First-principles data

| Crystal | Symmetry | System | Functional | Remark | Result |
|---|---|---|---|---|---|
| SiC | F-43m | Al_Si at the (110) APB, after in-plane rigid-body translation from the ideal configuration, in the -1 charge state | r2SCAN meta-GGA | not checked against measurements; the reference site may not be converged | ΔE_seg (site adjacent to the fault plane, nearest position, negative = segregation favored) 0.645 eV; segregation energy at the lowest-energy site near the fault (negative = bound) -0.045 eV |
| Ru | P63/mmc | Ru-site Pd at the energy barrier top for 1/3[-12-10] shear on (10-10) | RPBE on r2SCAN geometries | not checked against measurements; the reference site may not be converged | ΔE_seg (site adjacent to the fault plane, nearest position, negative = segregation favored) -0.330 eV |